compound  symmetry  theory  result
Bi2MnCrO6  P1, triclinic  r2SCAN+U  sizes of spin moments (with spin-orbit coupling, Mn) 3.36 μB; sizes of spin moments (with spin-orbit coupling, Cr) 2.42 μB; net spin moment (with spin-orbit coupling) 6.99 μB per formula unit
CsCo2Cl7  P2_1/m, monoclinic  r2SCAN+U+rVV10  nearest neighbours (Co–Cl) 2.19 Å; nearest neighbours (Cs–Cl) 3.53 Å
Fr6I5Cl  C2/m, monoclinic  r2SCAN+rVV10  electrons per atom (filled shells, I 5p) 5.7; band centre from the valence band top (filled shells, I 5p) -0.31 eV; electrons per atom (filled shells, Cl 3p) 5.8; band centre from the valence band top (filled shells, Cl 3p) -1.10 eV
TiNiAl2  P4/mmm  r2SCAN  interband ε2 (0.5 eV) 46; interband ε2 (0.75 eV) 64; interband ε2 (1 eV) 39; interband ε2 (1.25 eV) 29; interband ε2 (1.5 eV) 21; interband ε2 (2 eV) 17
LaPO4  I41/a  r2SCAN  mean Bader basin volume (La) 17.6 Å³; mean Bader basin volume (P) 2.7 Å³; mean Bader basin volume (O) 13.5 Å³
ZrAu6Al  C2/m, monoclinic  r2SCAN  mean Bader charge (Zr) 1.87 e; mean Bader charge (Au) -0.59 e; mean Bader charge (Al) 1.70 e
CsRbPtH2  R3m, rhombohedral  r2SCAN+rVV10  formation energy -0.35 eV/atom
Fe3Cr2Sn(PO4)6  P1, triclinic  r2SCAN+U  states at the Fermi level 0.22 per eV per atom
InGe2Te3  Immm  r2SCAN+rVV10  bulk modulus 50 GPa
Ni2Pt2Cu  Immm, orthorhombic  r2SCAN  mean Bader basin volume (Ni) 10.3 Å³; mean Bader basin volume (Pt) 16.7 Å³; mean Bader basin volume (Cu) 9.9 Å³
Hf6MnRu5  Immm, orthorhombic  r2SCAN  computed band gap 0.00 eV
CsRb2Ga3F12  R-3m  r2SCAN  formation energy -3.00 eV/atom